DFT results

monoclinic NiNb3O8 [Cm] by DFT-r2SCAN -> average volume per atom 13.1 Å^3/atom
trigonal Rb3ClBr2 [P-3m1] by DFT (LDA) (remark: without LO-TO splitting) -> highest Γ-point phonon frequency 148 cm-1
rocksaline WMgN2, (0001)-plane biaxial strain: -1% by MN12-SX -> computed band gap 1.87 eV
Hf2Zr3N4 [P-3m1] by DFT-r2SCAN (remark: doubtful) -> DOS within ~0.2 eV of EF 0.382 states/eV per atom